crystal & system & method & remark & result \\
\hline
SiO2 (amorphous) with 2.1 × 10¹⁴ OSiMe3/cm² and 2.1 × 10¹⁴ OH/cm² & etch step (*O)3Si(OSi(CH3)3) + H2O(g) → (*O)3Si(OH) + Si(CH3)3(OH)(g) (H2O replacing OSi(CH3)3), Si site, reactant r(Si-O) = 1.59, 1.61, 1.65, 1.65 Å, rupture of the 1.59 Å bond, A_cell = 1.45 nm² & HSE06-D3(BJ)//r²SCAN+rVV10 & one patch of a glass that a learned potential made; one site of one small amorphous model & computed electronic band gap of the thin slab prior to the step, with surface states included 6.50 eV; vacuum-referenced highest occupied eigenvalue of the slab prior to the step -7.68 eV; E_LUMO − E_vac of the slab before reaction -1.18 eV; computed transition-state bandgap of the thin slab with surface states 6.43 eV; computed thin-slab band gap including surface states after the reaction step and removal of any gaseous product 6.48 eV; highest occupied energy level of the slab relative to vacuum after the reaction step and removal of any gaseous product -7.89 eV \\
Cl-covered Si0.5Ge0.5(100) surface (2×1, 1 Cl on each dimer atom) & etch step H(g) → H (on the site's neighbour Ge), with the surface's Si-Ge parted (the first reaction of H• near the Si-Ge back bond of (*Ge)2SiCl2; once the site has reacted with 1 Cl2), near the site: one Ge that starts bonded to Si at 2.37, Si at 2.39, Si at 2.42 and Ge at 2.47 Å, 1.22 nm² cell & HSE06-D3(BJ)//r²SCAN+rVV10 & includes the strain of a crowded layer; its k-points omit Γ, so the gap may be too wide; one random arrangement of the alloy; the saddle may be that of another motion & computed transition-state bandgap of the thin slab with surface states 1.89 eV \\
NH2/NH-terminated a-Si3N4 (4.3 NH2 nm⁻², 4.3 NH nm⁻²) & etch step (*N)SiF3 + HF(g) + HF(g) → *NH + HF(g) + SiF4(g) (HF breaking the last Si-N back bond, with a second HF as the proton's relay; once the site has reacted with 2 HF), initial d(Si-F) = 1.57, 1.58, 1.59 Å and d(Si-N) = 1.68 Å at the reacting Si, 1.68 Å bond broken, cell area 1.16 nm² & HSE06-D3(BJ)//r²SCAN+rVV10 & its edge-sharing tetrahedra may be unusually reactive; one patch of a glass that a learned potential made; one site of one small amorphous model; the reference surface relaxed to a lower form; the surface is metastable, as it has a lower form & computed thin-slab band gap including surface states after the reaction step and removal of any gaseous product 4.49 eV; highest occupied energy level of the slab relative to vacuum after the reaction step and removal of any gaseous product -5.34 eV; lowest unoccupied energy level of the slab relative to vacuum after the reaction step and removal of any gaseous product -0.84 eV \\
Si(100)-(2×1), with one H on each dimer atom & etch step (*Si)2(*SiH)Si• + F2(g) → (*Si)2(*SiH)SiF + F(g) (the dangling bond taking F from F2), 1.18 nm² cell & HSE06-D3(BJ)//r²SCAN+rVV10 & its k-points omit Γ, so the gap may be too wide & computed electronic band gap of the thin slab prior to the step, with surface states included 1.48 eV; vacuum-referenced highest occupied eigenvalue of the slab prior to the step -5.30 eV; E_LUMO − E_vac of the slab before reaction -3.83 eV \\